Simulation summary

With DFT-r2SCAN, we obtain for AgBiZnF6 (space group No. 163) an electrons per atom (filled shells, Zn 3d) of 10, a band centre from the valence band top (filled shells, Zn 3d) of -4.41 eV, an electrons per atom (filled shells, F 2p) of 5.7 and a band centre from the valence band top (filled shells, F 2p) of -4.02 eV.

With DFT-HSE06, we obtain for RbZn2In2F7 (space group R32) a computed band gap of 2.1 eV.